First-principles data

At the r2SCAN+rVV10 level, C4H5DyN2O7S in #14 (remark: 4f levels left out) shows an energy above hull of 92 meV/atom and a density of 3.18 g/cm³. According to DFT-r2SCAN, the 119Sn Mössbauer spectrum of SnV2O6 in C2/m has an isomer shift against CaSnO3 or SnO2 (Sn) of 0.34 mm/s, a quadrupole splitting (Sn) of -0.93 mm/s, a field gradient Vzz (Sn) of 11.0 ×10²¹ V/m² and a field gradient's asymmetry (Sn) of 0.37. At the r2SCAN+rVV10 level, C10H5ClO3 in P-1 shows an electrons per atom (filled shells, C 2p) of 2.6, a band centre from the valence band top (filled shells, C 2p) of -5.30 eV, an electrons per atom (filled shells, H 1s) of 0.7, a band centre from the valence band top (filled shells, H 1s) of -6.06 eV, an electrons per atom (filled shells, O 2p) of 4.4 and a band centre from the valence band top (filled shells, O 2p) of -3.86 eV. At the r2SCAN shifted to the HSE06 gap level, Sn3WP6O24 in #146 shows a refractive index at long wavelengths of 1.71, an electronic permittivity of 2.91, a refractive index at 589 nm of 1.74, a birefringence at long wavelengths of 0.003, a birefringence at 589 nm of 0.004 and a Abbe number of 27. At the DFT-r2SCAN level, BiSc6P2Te3 in #12 shows a states at the Fermi level of 0.34 per eV per atom. At the DFT-r2SCAN level, ordered W0.75Mo0.25 in #166 shows an electrons per atom (filled shells, W 5d) of 4.9, a band centre from the Fermi level (filled shells, W 5d) of -3.21 eV, an electrons per atom (filled shells, Mo 4d) of 5.2 and a band centre from the Fermi level (filled shells, Mo 4d) of -3.15 eV. According to DFT-r2SCAN, the La-Cu compound La5Cu3 in #123 has a resistivity times mean free path along worst axis of 200 ×10⁻¹⁶ Ω m². At the DFT-r2SCAN level, Y3NiPd2 in P4/mmm shows a formation energy of -0.69 eV per atom. At the DFT-r2SCAN level, scandium tin nitride (Sc3SnN2) in #194 shows a shear modulus of 99.1 GPa, a Young's modulus of 240 GPa, a Poisson ratio of 0.21, a density of 5.20 g/cm³, a hydrostatic bulk modulus of 138 GPa and a universal anisotropy index of 0.04. At the DFT-r2SCAN level, CaMgAu2Zn2 in P-3m1 shows a mean Bader charge (Ca) of 1.45 e, a mean Bader charge (Mg) of 1.59 e, a mean Bader charge (Au) of -1.52 e and a mean Bader charge (Zn) of 0.00 e. According to DFT-r2SCAN, the Y-Ni-Ga compound Y2Ni5Ga4 in #69 has a nearest neighbours (Ni–Ga) of 2.34 Å and a nearest neighbours (Y–Ga) of 3.01 Å. According to DFT-r2SCAN, the Ag-Zn-Sn compound Ag8Zn2Sn in #12 has a volume of 18.1 Å³ per atom.